DFT results

compound	case	theory	remark	smallest-magnitude principal component of A(²⁷Al) [MHz]	principal ²⁷Al hyperfine coupling of second-largest magnitude [MHz]	principal ²⁷Al hyperfine coupling of largest magnitude [MHz]
2H-aluminium nitride	vacancy on the N sublattice complexed with a Si dopant on an Al site, charge +1, spin 1/2, about Cs symmetry, nucleus: Al with 4 N at 1.87 to 1.92 Å, 3.09 Å from the atom with the most spin, mean of 2 alike	DFT-HSE06	the isotropic part lacks core polarization	10.8	10.9	14.3
alpha-aluminum(III) oxide	Ir interstitial, charge -2, spin 1/2, about C1 symmetry, nucleus: Al with 4 O at 1.78 to 1.92 Å and 1 Ir at 2.21 Å, 2.21 Å from the atom with the most spin	DFT-HSE06	a lower, rearranged state exists; the isotropic part lacks core polarization	-13.5	-15.5	-15.8